DFT results

| formula | symmetry | case | method | average volume per atom [Å³ per atom] |
|---|---|---|---|---|
| Sn3S2I2 | C2/m | - | HISS | 35 |
| Sr2TeI2 | R-3m, #166 | - | r2SCAN+rVV10 | 42 |
| Pb2Zn2S3Te | R3m | - | SevenNet-l3i5 (machine-learned potential) | 29 |
| B4 magnesium selenide | - | -1% equibiaxial strain in (0001) | GGA-PBEsol | 26 |